Crystal; Symmetry; Case; Functional; Remark; Result
Si3V4Zn; I4/mmm; -; r²SCAN; -; "ρ 5.71 g/cm^3; energy above the lowest-energy combination of other phases 246 meV/atom; cohesive energy (E_coh) 4.54 eV/atom; total density of states (TDOS) at E_F 0.61 per eV per atom"
Cr7Ge; P4/mmm; -; r²SCAN; the magnetic order is undecided; "highest magnetic moment on any atom 2.90 μ_B; saturation magnetic polarisation J_s 0.32 T; abs(P(E_F)) 35 %"
As3W2; C2/m; without spin polarization; r2SCAN+rVV10; -; volume per atom 17.6 Å^3/atom
CoGaSb3Sn2; P1; -; r2SCAN+rVV10; the magnetic order is undecided; net magnetic moment μ 0.00 μB per atom
Li2RuWO6; P1; -; r2SCAN+U; -; net magnetic moment μ 0.00 μB per atom
BiMnO5Si; C2/c; -; r²SCAN; -; "ρ 6.47 g/cm^3; energy above the lowest-energy combination of other phases 28 meV/atom; cohesive energy (E_coh) 5.25 eV/atom"
PtSnS2; Pmc21; no spin; r2SCAN+rVV10; -; ΔE_f -0.48 eV/atom
CFe3Nb3; Fd-3m; -; r²SCAN; -; B_0 198 GPa
GaInS3; Cc; -; r²SCAN; -; "ρ 3.79 g/cm^3; energy above the lowest-energy combination of other phases 36 meV/atom; cohesive energy (E_coh) 3.58 eV/atom"
Bi2SnTe4; R-3m; -; G₀W₀@HSE06 with spin-orbit coupling; -; "signed inversion gap at the G0W0 level (negative when bands are inverted) -0.12 eV; energy margin of the topological classification (G0W0) 0.12 eV; lasting inversion energy E_inv at the G_0W_0 level -0.12 eV"
Al16As16Ca7Cd25S32; R3m; -; r2SCAN+rVV10; -; "ρ 4.31 g/cm^3; energy above the lowest-energy combination of other phases 28 meV/atom; cohesive energy (E_coh) 3.63 eV/atom"
NbCo2; Immm; double counting: fixed, bands: r2scan, kelvin: 600; r2SCAN+DMFT at 600 K with a fixed double counting; -; share of the density of states projected onto magnetic ions at the poorer gap edge in dynamical mean-field theory (0 if there is no gap or a wide band sets it) 0.00 %